DFT results

Calculations on Be₃Zn₃S₅Se (No. 156) with r²SCAN yield a mass density of 3.661 g cm⁻³, a nearest-neighbor distance averaged over all atoms of 2.200 angstrom, a lattice parameter a of 3.657 angstrom, a lattice parameter c of 18.11 angstrom and a mean Be-site bond distance (CN = 4) of 2.190 angstrom. Calculations on TaZr₄TiN₆ (No. 99) with r²SCAN yield a mass density of 8.201 g cm⁻³, a nearest-neighbor distance averaged over all atoms of 2.191 angstrom, a lattice parameter a of 3.187 angstrom, a lattice parameter c of 13.51 angstrom and a mean Ta-site bond distance (CN = 6) of 2.230 angstrom.